Computed values

When Mn2AlSb (P21) (+2% uniaxial strain along [001]) is calculated with MACE-MPA-0 (machine-learned potential), the ΔE vs. the undeformed cell is 2.313 meV per atom and the stress along the uniaxial loading direction (positive for tension) is 2.389 GPa. We ran PET-OMAD-S (machine-learned potential) on TaNb2N3 (Cm) (+3% biaxial strain in the (001) plane, other dimensions held) and found that its ΔE vs. the undeformed cell is 39.53 meV per atom and its mean in-plane stress σ_∥ (positive = tensile) is 18.52 GPa. When LuScSi2O7 (C2) (+2.4% biaxial strain in the (100) plane) is calculated with MACE-MPA-0 (machine-learned potential), the ΔE vs. the undeformed cell is 10.20 meV per atom and the mean in-plane stress σ_∥ (positive = tensile) is 5.540 GPa. When WN (P63mc) (+1.5% biaxial strain in the (0001) plane) is calculated with PET-OMAD-S (machine-learned potential), the ΔE vs. the undeformed cell is 5.114 meV per atom and the mean in-plane stress σ_∥ (positive = tensile) is 4.564 GPa. We ran PET-OMat-S (machine-learned potential) on TaNbV2N4 (Pm) (-0.75% uniaxial strain along [100]) and found that its ΔE vs. the undeformed cell is 1.034 meV per atom and its stress along the uniaxial loading direction (positive for tension) is -4.327 GPa. We ran DFT (PBEsol) on wurtzite ZnSe (P63mc) (+1% uniaxial strain along [0001], other dimensions held) and found that its ΔE vs. the undeformed cell is 0.530 meV per atom and its stress along the uniaxial loading direction (positive for tension) is 1.179 GPa. We ran DFT (PBEsol) on Mg2SSe (P-4m2) (-1% uniaxial strain along [110]) and found that its ΔE vs. the undeformed cell is 0.196 meV per atom and its stress along the uniaxial loading direction (positive for tension) is -0.247 GPa. We ran DFT (PBEsol) on HfZr2TiO8 (Cm) (-2.4% uniaxial strain along [100]) and found that its ΔE vs. the undeformed cell is 2.543 meV per atom and its stress along the uniaxial loading direction (positive for tension) is -2.432 GPa. When CSi3 (R3m) (+1.2% biaxial strain in the (0001) plane) is calculated with DFT (PBEsol) (remark: doubtful), the ΔE vs. the undeformed cell is 2.139 meV per atom. When Ge3Si3N8 (C2) (+2.4% uniaxial strain along [001], other dimensions held) is calculated with MACE-MPA-0 (machine-learned potential), the ΔE vs. the undeformed cell is 5.753 meV per atom and the stress along the uniaxial loading direction (positive for tension) is 7.052 GPa. We ran DFT (PBEsol) on InFe3O6 (R3) (-2% biaxial strain in the (0001) plane) (remark: doubtful) and found that its ΔE vs. the undeformed cell is 9.444 meV per atom. We ran DFT (PBEsol) on TaNb3AsP3 (Pmm2) (-1.5% uniaxial strain along [100]) and found that its ΔE vs. the undeformed cell is 3.020 meV per atom and its stress along the uniaxial loading direction (positive for tension) is -3.832 GPa. When Ta3NbO10 (Pm) (-1.2% biaxial strain in the (010) plane) is calculated with DFT (PBE), the ΔE vs. the undeformed cell is 7.487 meV per atom and the mean in-plane stress σ_∥ (positive = tensile) is -6.941 GPa. We ran PET-MAD-S 1.6 (machine-learned potential) on a sheet of GeSb2Te4 (+1.5% biaxial strain in its plane) and found that its ΔE vs. the undeformed cell is 2.739 meV per atom and its mean in-plane 2D stress (positive = tensile) is 1.291 N/m. We ran rigid-ion Morse (force field) on Ba2SrTi3O9 (Cmm2) (-2.4% biaxial strain in the (010) plane) (remark: doubtful) and found that its ΔE vs. the undeformed cell is 16.57 meV per atom and its mean in-plane stress σ_∥ (positive = tensile) is -9.121 GPa. We ran DFT (PBEsol) on LuAgV4O12 (P-1) (-1% biaxial strain in the (001) plane) and found that its ΔE vs. the undeformed cell is 0.721 meV per atom and its mean in-plane stress σ_∥ (positive = tensile) is -0.740 GPa. We ran SevenNet-0+D3(BJ) (machine-learned potential) on Hf5S6Se4 (P3m1) (+2% biaxial strain in the (0001) plane, other dimensions held) and found that its ΔE vs. the undeformed cell is 8.278 meV per atom and its mean in-plane stress σ_∥ (positive = tensile) is 2.858 GPa. We ran EAM (force field) on CoAg3 (Pmm2) (+3% uniaxial strain along [100], other dimensions held) and found that its ΔE vs. the undeformed cell is 7.506 meV per atom and its stress along the uniaxial loading direction (positive for tension) is 4.790 GPa. When 2H-CuInO2 (+2.4% shear strain between [11-20] and [0001]) is calculated with DFT (PBE), the ΔE vs. the undeformed cell is 0.494 meV per atom and the τ is 0.452 GPa. When Sn4S3Se2Te3 (Pm) (-3.6% uniaxial strain along [010]) is calculated with optB86b-vdW (remark: doubtful: it includes the strain energy of another functional's geometry), the ΔE vs. the undeformed cell is 7.486 meV per atom. We ran PET-MAD-S 1.6 (machine-learned potential) on KNi2Se2 (I4/mmm) (+2% biaxial strain in the (001) plane) and found that its ΔE vs. the undeformed cell is 2.602 meV per atom and its mean in-plane stress σ_∥ (positive = tensile) is 1.073 GPa. When ZrSi5N8 (I-4) (-0.75% biaxial strain in the (001) plane) is calculated with PET-OMAD-S (machine-learned potential), the ΔE vs. the undeformed cell is 1.089 meV per atom and the mean in-plane stress σ_∥ (positive = tensile) is -2.200 GPa. We ran r2SCAN+D3(BJ) on WMo3S6Se2 (Pmm2) (+3.6% shear strain between [100] and [001]) and found that its ΔE vs. the undeformed cell is 6.362 meV per atom and its τ is 3.050 GPa. When rock-salt ZnO (Fm-3m) (-0.8% biaxial strain in the (001) plane) is calculated with DFT (PBEsol), the ΔE vs. the undeformed cell is 1.014 meV per atom and the mean in-plane stress σ_∥ (positive = tensile) is -1.958 GPa.